When interstitial O near the interface of Al2O3 on 4H-SiC(0001) (5.2 Å into the amorphous Al2O3 from interface 2, the C face, (000-1), of 4H-SiC against Al2O3, bonded to 2 Al at charge 0, bonded to 3 Al at charge -2) is calculated with TASK (remark: one site in one model; the defect moves or rebonds away from this site; its depth differs with its charge; the same calculation in HSE06 missed its lab check), the Hubbard U of the defect level, U_eff, with q = -1 as the middle charge state is -0.38 eV. When a near-interfacial O_i defect in the SiO2-on-4H-SiC(11-20) structure (1.7 Å into amorphous SiO2 from interface 1, bonded to 1 O + 1 Si at charge 0 and to 2 Si at charge -2) is calculated with r²SCAN (remark: one site in one model; its rebonding leaves an atom further out short of a bond; its depth differs with its charge; the same calculation in HSE06 missed its lab check), the Hubbard U of the defect level, U_eff, with q = -1 as the middle charge state is 1.52 eV. We ran HSE on near-interfacial O_i defect in an a-HfO2/a-InGaZn4O7 stack (inside the amorphous HfO2 film, 2.4 Å off interface 1, +2 state bonded to 3 hafnium and 1 oxygen, -2 state bonded to 4 hafnium) (remark: one site in one model; includes a wider rearrangement of the stack; the defect moves or rebonds away from this site; not converged with the cell's size; its depth differs with its charge; this method missed its lab check) and found that its Hubbard U of the defect level, U_eff, with q = 0 as the middle charge state is 2.47 eV. We ran HISS on an O vacancy near the interface of HfO2 on Ge(001) (0.4 Å into the amorphous HfO2 from interface 1, the upper (001) face of Ge against HfO2, at a site bonded to 2 Ge + 1 Hf) (remark: one site in one model; includes a wider rearrangement of the stack; the same calculation in HSE06 missed its lab check) and found that its Hubbard U of the defect level, U_eff, with q = -1 as the middle charge state is -0.62 eV. When near-interfacial O_i defect in an a-HfO2/a-InGaZnO4 stack (3.8 Å deep into amorphous HfO2 (interface 1), Q = +2 bonded to 3 Hf, Q = -2 bonded to 1 Ga + 2 Hf + 1 In) is calculated with TASK (remark: one site in one model; the defect moves or rebonds away from this site; the same calculation in HSE06 missed its lab check), the Hubbard U of the defect level, U_eff, with q = 0 as the middle charge state is 2.10 eV. When nitrogen vacancy (V_N) close to the interface between amorphous Al2O3 and amorphous Si3N4 (3-coordinated site (all Si) in amorphous Si3N4, 5.2 Å away from interface 2) is calculated with TASK (remark: one site in one model; not converged with the cell's size; the same calculation in HSE06 missed its lab check), the Hubbard U of the defect level, U_eff, with q = -2 as the middle charge state is -1.02 eV. When Hf on Si's site near the interface of HfO2 on Si(001) (0.4 Å into the amorphous HfO2 from interface 2, the lower (001) face of Si against HfO2, at a site bonded to 2 O + 2 Si) is calculated with HSE (remark: one site in one model; includes a wider rearrangement of the stack; not converged with the cell's size; this method missed its lab check), the Hubbard U of the defect level, U_eff, with q = +1 as the middle charge state is 0.43 eV. We ran HISS on In-on-Si substitutional defect near the amorphous SiO2/amorphous InGaZnO4 heterointerface (4-coordinated site (all O) in amorphous SiO2, 5.5 Å away from interface 1) (remark: one site in one model; involves a charge at which the stack's own anions bond to each other; the same calculation in HSE06 missed its lab check) and found that its Hubbard U of the defect level, U_eff, with q = 0 as the middle charge state is 0.14 eV. We ran HISS on near-interface N vacancy in Al2SiO5/GaN(0001) (4.1 Å deep in GaN from interface 1, the Ga-polar (0001) face of GaN in contact with Al2SiO5, 4-fold Ga coordinated) (remark: one site in one model; the same calculation in HSE06 missed its lab check) and found that its Hubbard U of the defect level, U_eff, with q = +2 as the middle charge state is -0.04 eV, its Hubbard U of the defect level, U_eff, with q = +1 as the middle charge state is 2.69 eV and its Hubbard U of the defect level, U_eff, with q = 0 as the middle charge state is 0.08 eV. When a Ge vacancy near the SiO2/strained Si0.75Ge0.25(110) interface (in-plane lattice parameter of Si) (at a depth of 4.8 Å in the Si0.75Ge0.25 from interface 1, with 1 Ge + 3 Si as nearest neighbors) is calculated with r²SCAN (remark: one site in one model; a nearby site is lower; a lower state of another sort isn't counted; the same calculation in HSE06 missed its lab check), the Hubbard U of the defect level, U_eff, with q = +1 as the middle charge state is 0.06 eV. When Ga replacing As near the interface between an Al2O3 overlayer and cation-terminated In0.5Ga0.5As(001) (distance into In0.5Ga0.5As from interface 1 of 2.6 Å, interface 1 being the upper (001) face of In0.5Ga0.5As with cation termination, against Al2O3, neighbours 2 Ga + 2 In) is calculated with TASK (remark: one site in one model; includes a wider rearrangement of the stack; not converged with the cell's size; the same calculation in HSE06 missed its lab check), the Hubbard U of the defect level, U_eff, with q = -1 as the middle charge state is -0.28 eV. When a vacant Al site near the interface of SiO2 on both polar faces of Al0.25Ga0.75N (depth 5.8 Å into Al0.25Ga0.75N from interface 1 (metal-face Al0.25Ga0.75N(0001)/SiO2 interface), bonded to 4 N) is calculated with HISS (remark: one site in one model; the defect moves or rebonds away from this site; not converged with the cell's size; a broken-symmetry spin state; the same calculation in HSE06 missed its lab check), the Hubbard U of the defect level, U_eff, with q = +1 as the middle charge state is 0.19 eV.